Computed values

trigonal Zr2PtS6 in P-31m, no. 162, biaxial ε∥ = -1%, (0001) plane; rev-vdW-DF2; median photon energy of the optical transitions: 2.914 eV; strain-induced change in total energy: 1.811 meV atom⁻¹; average in-plane normal stress (+ tensile, − compressive): -1.265 GPa
Pd2PtCd2O8 in C2/m; DFT (r2SCAN); volumetric mass density: 7.692 g/cm³; mean nearest-neighbour distance: 2.035 angstrom; a-axis length: 10.81 angstrom; lattice parameter b: 6.109 angstrom; c: 5.248 angstrom; interaxial angle β in the conventional cell: 108.7 °